Simulation summary

At the hybrid DFT (HSE06) level, ClF₆K (space group R-3, No. 148) shows a theoretical least direct gap of 4.51 eV.
According to DFT (r2SCAN), CoMn₃(111) (space group P4/mmm, No. 123) has a work function of 4.67 eV.
According to DFT (r2SCAN), Ge₃InN₅ (space group Cc, No. 9) has an energy of formation of -0.04 eV per atom.
According to the RPA on the bulk modulus (on r²SCAN's orbitals), BiPtRhIrO6 (space group Cccm) has a bulk modulus by the RPA of 217 GPa.
At the r²SCAN+rVV10 level, CSn (space group R-3m, No. 166) shows an energy of formation of 0.77 eV per atom.
According to DFT (r2SCAN), GeTaO4 (space group P21/m) has an energy of formation of -2.40 eV per atom.
According to DFT (r2SCAN), La₂O₁₁Si₃Th (space group Pn-3, No. 201) has a volume of 10.8 Å³ per atom.
At the r²SCAN+U+rVV10 level, MnFe4In5O15 (space group Cmcm) (remark: the magnetic order is undecided) shows a net moment of 0.16 μB per atom.
According to r²SCAN+rVV10, Au₂Hf₂O₅ (space group P2₁/c, No. 14) has an energy of formation of -2.50 eV per atom.
At the r²SCAN+rVV10 level, GeLiTe₂(012) (space group P-1, No. 2) (remark: perhaps lowered by a distortion) shows a surface energy of 0.46 J/m².
At the r²SCAN+U level, Cu₂MnO₆Ti (space group P2/m, No. 10) shows a density of 5.30 g/cm³ and an energy above competing phases of 27 meV/atom.
At the a test of r²SCAN+U's magnetic order (no splitting calculated) level, O₄RuTi (space group P2₁/c, No. 14) (remark: not an altermagnet) shows a mean altermagnetic splitting in HSE06 of 0.000 eV.
At the r²SCAN+U level, Na11Cu7O12 (space group Cm) shows a net moment of 0.00 μB per atom.
According to DFT (r2SCAN), K₁₁O₁₆P₄Rb₃Se₃(10-1) (space group P1, No. 1) (remark: may be polar) has a surface energy of 0.33 J/m².
At the DFT (PBEsol) level, CrMgSi (space group P4/nmm, No. 129) shows a theoretical band gap of 0.00 eV.
According to r²SCAN+rVV10, Ag₃BiCl₇(111) (space group Cm, No. 8) (remark: may be polar) has a surface energy of 0.23 J/m².